Calculated properties

Within r²SCAN, AgFeMnO4 (Imma) (remark: not the ground state) is found to have a density of electronic states g(E) within roughly 0.4 eV on either side of the Fermi level of 0.215 states/eV per atom, a spin polarisation near the Fermi level of -8.66 % and a largest atomic spin magnetic moment of 4.108 μB.